Computed values

hydroxylated (101) face of α-cristobalite (SiO2) bearing 4.9 Q³ silanols per nm², etch step (*O)SiF3 + CF4(g) → *OCF3 + SiF4(g) (CF4 breaking the last Si-O back bond; once the site has reacted with 2 HF), 1.63 nm² surface cell / r2SCAN+rVV10 / theoretical electronic band gap of the thin slab prior to the step, with surface states included 6.63 eV / theoretical energy gap Eg of the thin slab with its surface states at the transition state 2.09 eV / theoretical E_LUMO − E_HOMO of the reacted thin slab (surface states counted, any gas product removed) 6.66 eV